When BaPbHf₂O₆ (space group R3) is calculated with r2SCAN, the ΔHf is -3.22 eV per atom.
When aluminum tantalate (space group I4₁md) is calculated with r2SCAN+rVV10, the ΔHf is -3.22 eV per atom.
When Rb₂Si₃B₂O₁₀ (space group I2₁2₁2₁) is calculated with r2SCAN, the ΔHf is -2.79 eV per atom.
When L12 TiIr3 (space group Pm-3m) is calculated with PBE, the ΔHf is -0.72 eV per atom.
We ran r2SCAN on PrPt5 (space group P6/mmm) and found that its ΔHf is -0.78 eV per atom.
When antiperovskite Y₃SnC is calculated with r2SCAN, the ΔHf is -0.78 eV per atom.
We ran r2SCAN+rVV10 on Y₃PbC (space group Pm3̄m) and found that its ΔHf is -0.74 eV per atom.
When Cs₉Sb₂I₃ (space group P3̄m1) is calculated with r2SCAN+rVV10, the ΔHf is -0.79 eV per atom.